Computed values

## mawsonite (Cu6Fe2SnS8)
r²SCAN results
ρ: 4.73 g cm⁻³
energy relative to competing phases: 10 meV per atom
atomisation energy per atom: 3.94 eV/atom
experiment: density = 4.66 g/cm³ (mawsonite)

## Ca4O2(CO4) [P-3, #147]
r²SCAN results
ρ: 3.06 g cm⁻³
atomisation energy per atom: 5.54 eV/atom

## Hf2Ti9SbO24 [P2, #3]
HSE results
ρ: 5.58 g cm⁻³
energy relative to competing phases: 55 meV per atom

## WONF [Pnma]
r2SCAN+rVV10 results
ρ: 7.51 g cm⁻³
energy relative to competing phases: 240 meV per atom
atomisation energy per atom: 5.84 eV/atom